crystal & system & functional & remark & O K-edge absorption onset at a cross section of 0.25 Mb [eV] & O K-edge XAS centroid (528–548 eV) [eV] & O K-edge NEXAFS peak position (1st of 2) [eV] & energy of the 2nd of 2 peaks in the O K-edge XANES [eV] \\
\hline
amorphous Ga-Zn-O with Ga:Zn = 1:1 & O atom (neighbours Ga at 1.83 Å (which has 4 O), Ga at 1.83 Å (4 O), Zn at 1.95 Å (4 O)), quenched structure 5, no defects, broadening of 1 eV, energy axis shifted so the ZnO peak matches experiment & LAK with a full core hole on r2SCAN geometries & such values missed their lab check; a learned potential made the glass & 532.90 & 538.65 & 537.0 & 544.6 \\
amorphous InGaZnO4 of low density (4.75 g/cm³) & O atom (neighbours In at 2.07 Å (which has 5 O), In at 2.12 Å (5 O), In at 2.16 Å (5 O)), defect-free, quenched sample 8, 1 eV broadening, energy scale calibrated to ZnO's measured peak & LAK with a full core hole on r2SCAN geometries & such values missed their lab check; a learned potential made the glass & 531.27 & 538.12 & 533.0 & 538.8 \\